Calculated properties

## OH-covered m-HfO$_2$($\bar{1}$11) (terminal hydroxyls: 2.3 nm⁻², bridging hydroxyls: 2.3 nm⁻²), reaction RuCp2 → Ru(C5H5)* + C5H5* (RuCp2 = bis(cyclopentadienyl)ruthenium), 1.31 nm² supercell
optB88-vdW//r²SCAN+rVV10 results
remark: not checked against measurements
reaction energy from the separated reactants to the adsorbed products, with the surface annealed: 0.69 eV

## clean TiN(100), reaction [C6H5N]H* + LaCp3 → [C6H5N]La(C5H5)2* + CpH (LaCp3 = tris(cyclopentadienyl)lanthanum) at a full inhibitor layer of aniline (bound by aniline → C6H6N* + ½ H2; 4.5 per nm²), less one molecule per cell,, 10 Pa gas pressure, 1.78 nm² cell
transition-state theory on r²SCAN+rVV10 results
remark: not checked against measurements; from a constrained structure, not a true saddle; with estimated vibrations
log10 of the forward prefactor in s⁻¹ at 250 °C, with the adsorbed state as the initial state: 12.7
common logarithm of the forward reaction rate coefficient (per second, from the adsorbed state) at 250 °C: -14.5

## amorphous SiO2 with 4.1 OH per nm², reaction AlHMe2 → AlC2H6* + H* (AlHMe2 = hydridodimethylaluminium) at a full inhibitor layer of (dimethylamino)trimethylsilane (bound by SiMe3(NMe2) + H* → SiC3H9* + C2H7N; 2.8 per nm²), 1.45 nm² cell
ωB97M-V//r²SCAN+rVV10 results
remark: not checked against measurements; one patch of a glass that a learned potential made; the slab has a lower form
transition-state level, with the zero of energy at the separated reactants: -0.23 eV
E$_{TS}$ − E$_{IS}$, with the adsorbed state as initial state (IS): 0.69 eV
E$_{TS}$(inhibited) − E$_{TS}$(uninhibited), each at its best site: -0.07 eV
ΔE$_{rxn}$ (separated reactants → adsorbed products): -2.33 eV

## W(110), with half a layer of O in threefold hollows (2×1), bis(ethylcyclopentadienyl)ruthenium adsorbed on a full inhibitor layer of aniline (bound by aniline → C6H6N* + ½ H2; 3.5 per nm²), 1.70 nm² cell, gas at 10 Pa
transition-state theory on rev-vdW-DF2//r²SCAN+rVV10 results
remark: not checked against measurements; with estimated vibrations
common logarithm of the fraction of sites occupied by the intact molecule at equilibrium at 250 °C, disregarding reactions: -10.9